| compound | symmetry | method | m$_{e}$* [m_0] |
|---|---|---|---|
| orthorhombic BaCdTe$_{2}$ | Pnma | r²SCAN | 0.29 |
| α-NaFeO2-type SrHfN2 | R-3m | r²SCAN | 0.29 |
| tetragonal Ba$_{2}$PoO$_{4}$ | I4/mmm | r²SCAN | 0.15 |
| SrTa2N4 | Cmcm | r²SCAN | 0.49 |
| cubic AgCuI$_{2}$ | F$\bar{4}$3m | r²SCAN+D4 | 0.20 |
| orthorhombic NaZnP | Pnma | r²SCAN | 0.48 |
| Rb2BiF5 | P4mm | r²SCAN | 0.78 |
| B1 SrS | - | r²SCAN | 0.41 |